DFT results

Q: What does r2SCAN+rVV10 give for isolated Y atom on defective free-standing ML 1H-MoSe2 (one V_Se, upper Se sublayer) (at the first-order saddle point of the penetration path)?
A: The z (mid-plane of the sheet = 0) is -0.89 angstrom, the net Bader charge of Y is 1.63 e, the Hirshfeld magnetic moment of Y is 0.11 μB, the total spin magnetic moment is 1 μB, the nearest-neighbour Y–Se distance is 2.51 angstrom and the nearest-neighbour Y–Mo distance is 2.69 angstrom.

Task: estimate the rev-vdW-DF2 result for isolated W atom on defective free-standing ML 1H-TaS2 (one V_S, upper S sublayer) (landing site when arriving from above) (remark: the same calculation in r2SCAN+rVV10 missed its lab check).
Answer: z (mid-plane of the sheet = 0) 1.85 angstrom

Q: What does r2SCAN+rVV10 give for Fe adatom on free-standing single-layer hexagonal BN with an SW defect (landing site for approach from below) (remark: this method missed its lab check; the atom heals the defect)?
A: The z (mid-plane of the sheet = 0) is -1.87 angstrom.

Task: estimate the r2SCAN+rVV10 result for single K atom on freestanding 1H-MoS2 monolayer with two adjacent S vacancies in the top S layer (landing site when arriving from above) (remark: this method missed its lab check).
Answer: z (mid-plane of the sheet = 0) 3.31 angstrom

Task: estimate the r2SCAN+rVV10 result for single Nb atom on freestanding monolayer 1H-MoS2 with one Mo and three adjacent S atoms removed from the upper face (landing site for approach from below) (remark: this method missed its lab check).
Answer: z (mid-plane of the sheet = 0) -1.47 angstrom

Task: estimate the r2SCAN+rVV10 result for GaSe monolayer, free-standing, with one top-side Se point vacancy and one Cr atom (at the first-order saddle point of the penetration path) (remark: the highest hop lies on one face, not in the crossing).
Answer: z (mid-plane of the sheet = 0) -3.27 angstrom, net Bader charge of Cr 0.83 e, Hirshfeld magnetic moment of Cr 4.24 μB, total spin magnetic moment 4 μB, nearest-neighbour Cr–Se distance 2.43 angstrom and nearest-neighbour Cr–Ga distance 2.66 angstrom

Task: estimate the r2SCAN+rVV10 result for single Cr atom on freestanding monolayer 1H-MoSe2 with one Mo and three adjacent Se atoms removed from the upper face (landing site when arriving from above) (remark: this method missed its lab check).
Answer: z (mid-plane of the sheet = 0) 0.11 angstrom

Q: What does r2SCAN+rVV10 give for one Ni atom on free-standing monolayer 1H-WS2 with one S vacancy in the upper face (where it lands from above) (remark: this method missed its lab check)?
A: The z (mid-plane of the sheet = 0) is 1.70 angstrom.

Q: What does r2SCAN+rVV10 give for one Pt atom on free-standing monolayer 1H-MoS2 with O in place of one S of the upper face (where it lands from below) (remark: this method missed its lab check)?
A: The z (mid-plane of the sheet = 0) is -2.73 angstrom.

Q: What does r2SCAN+rVV10 give for GaS monolayer, free-standing, with one top-side S point vacancy and one Sn atom (landing site when arriving from above) (remark: this method missed its lab check)?
A: The z (mid-plane of the sheet = 0) is 3.28 angstrom.

Q: What does r2SCAN+rVV10 give for one Ag atom on free-standing monolayer 1H-WS2 with O in place of one S of the upper face (where it lands from above) (remark: this method missed its lab check)?
A: The z (mid-plane of the sheet = 0) is 3.36 angstrom.

Task: estimate the r2SCAN+rVV10 result for one Ni atom on free-standing monolayer 1H-MoSe2 with one Se vacancy in the upper face (where it lands from below) (remark: this method missed its lab check).
Answer: z (mid-plane of the sheet = 0) -2.57 angstrom

Task: estimate the r2SCAN+rVV10 result for 1T-ZrS2 monolayer, free-standing, with one top-side S point vacancy and one V atom (landing site when arriving from above) (remark: this method missed its lab check).
Answer: z (mid-plane of the sheet = 0) 2.22 angstrom

Task: estimate the r2SCAN+rVV10 result for Se/1H-WS2 (one Se atom, free-standing monolayer, one top-side V_S) (where it lands from above).
Answer: height above the sheet's mid-plane 1.74 Å, net Bader charge of selenium -0.50 e, magnetic moment in the PAW sphere of Se 0.00 μB, distance from the guest Se to the nearest W atom in the sheet 2.53 angstrom, maximum displacement d_max of any atom in the sheet 0.19 angstrom and net magnetic moment 0.00 μB

Task: estimate the r2SCAN+rVV10 result for one Cr atom on free-standing monolayer 1H-MoS2 with O in place of one S of the upper face (at the transition state for passing through) (remark: the path crosses beside the opening).
Answer: z (mid-plane of the sheet = 0) -0.91 angstrom, net Bader charge of Cr 0.97 e, Hirshfeld magnetic moment of Cr 1.45 μB, total spin magnetic moment 0 μB, nearest-neighbour Cr–S distance 2.15 angstrom and nearest-neighbour Cr–Mo distance 2.36 angstrom

Q: What does r2SCAN+rVV10 give for 1T-TiS2 monolayer, free-standing, with one top-side S point vacancy and one Rh atom (landing site for approach from below) (remark: this method missed its lab check)?
A: The z (mid-plane of the sheet = 0) is -1.60 angstrom.